Calculated properties

NbSi2 (niobium disilicide) [P6_222, hexagonal], interstitial gold (Au_i); PBEsol on r²SCAN geometries (remark: not checked against measurements); Au defect formation energy (reference: elemental bulk Au) 4.07 eV